{"formula": "Zr2SnGeSi2N8", "sg": "Pm", "xc": "PBE", "calculated density [g/cc]": 4.552, "average nearest-neighbor distance [Å]": 1.863, "lattice parameter a [Å]": 8.243, "length of lattice vector b [Å]": 3.207, "cell parameter along the c axis [Å]": 8.337, "lattice parameter β (conventional cell) [deg]": 116.2}